DFT results

When a neutral F interstitial in Ca2Ti2MnO8 (space group C2/m) (26-atom cell) is calculated with HSE06, the calculated largest Eg near the Fermi energy is 2.584 eV, the calculated energy of the lowest unoccupied state relative to the highest occupied state is 0.755 eV, the net magnetic moment of the simulation cell (spin only) is 5 μ_B and the maximum atom-resolved spin moment is 2.522 μ_B.

We ran r2SCAN on InGaAsN (space group Pmc2₁) (remark: doubtful: it includes the strain energy of another functional's geometry) and found that its ΔH_mix relative to InGaN₂ (Pmc21) and InGaAs₂ (Pmc21) is 107.3 meV atom⁻¹.